Computed values

We ran HSE06 hybrid DFT on C14H15NO2 (Aea2) and found that its calculated least direct gap is 3.38 eV and its calculated band gap with spin-orbit coupling is 3.38 eV.
We ran HSE06 hybrid DFT on Gd₃TaO₇ (Cmcm) and found that its calculated least direct gap is 4.90 eV and its calculated band gap with spin-orbit coupling is 4.80 eV.